spinel Ni3S4 was studied in revPBE, where its net magnetic moment μ equals 0.00 Bohr magnetons per atom.